DFT results

## thermal ALD of Ir on Ir(111) from Ir(cod)Cp, then HI, then H2, doses: 10 Pa for 2 s then 100 Pa for 10 s then 100 Pa for 10 s, with 5 s purges, cod: 1,5-cyclooctadiene
a mean-field microkinetic model on optB88-vdW//rev-vdW-DF2 (worse than guessing on published processes) results
remark: this model missed its lab check; the model has no sink for the precursor's carbon, so any that stays limits growth; self-limited growth, with solid C favoured
net Ir gain per ALD cycle at a substrate temperature of 300 °C: 0.34 atoms/nm²
net Ir gain per ALD cycle at a substrate temperature of 400 °C: 1.4 atoms/nm²